- MgHgS2 (Pna21), (100) surface, 14.2 Å film: r2SCAN meta-GGA ionization energy 6.28 eV
- PtSbAs (P2$_{1}$3), (0 0 1)-oriented surface, 6.2 Å film: rMS-RPBEl ionization energy 4.77 eV
- ordered Hf$_{0.5}$Zr$_{0.5}$S$_{2}$ (C2/c), free-standing 2D crystal, 2 layers: SCAN+rVV10 ionization energy 6.73 eV
- magnesium nickel oxide (Mg$_{4}$NiO$_{5}$) (C2/m), (1 0 0)-oriented surface, 12.8 Å film: HISS ionization energy 4.45 eV